Crystal	Method	Remark	ΔV_T [V]	Extra thickness [angstrom]	Energy per cation relative to the crystalline oxide [eV]
amorphous SiO2/HfO2 gate stack with 75% Ho–25% Dy oxide dipole layer	r2SCAN	a learned potential made the glass	-0.344	2.47	-0.026